| Compound | Space group | Functional | Mean atomic volume [Å³ per atom] |
|---|---|---|---|
| hexagonal As1 C2 In1 V4 | P-6m2 | PET-OMat-S (machine-learned potential) | 12.8 |